vdW-DF-cx predicts that InCuAu3(100) surface (space group Pmmn) (8.3 Å film) (remark: doubtful: it includes the strain energy of another functional's geometry) has a surface energy of 1.11 J/m².